Computed values

## hexagonal GaN, Si dopant on a Ga site neighboring a Mn dopant on a Ga site, in its lowest form at each charge
hybrid DFT (HSE06) results
remark: not checked against measurements
relaxation volume (charge +1, Fermi level at the valence band top): -3.7 Å³
relaxation volume (charge +1, Fermi level at the conduction band bottom): 2.4 Å³
slope of the formation energy with tensile biaxial strain in the (001) plane (charge +1, Fermi level at the valence band top): 21 meV/%
slope of the formation energy with tensile strain under uniaxial stress along [100] (charge +1, Fermi level at the valence band top, minimum over orientations): -17 meV/%
slope of the formation energy with tensile strain under uniaxial stress along [100] (charge +1, Fermi level at the valence band top, maximum over orientations): 19 meV/%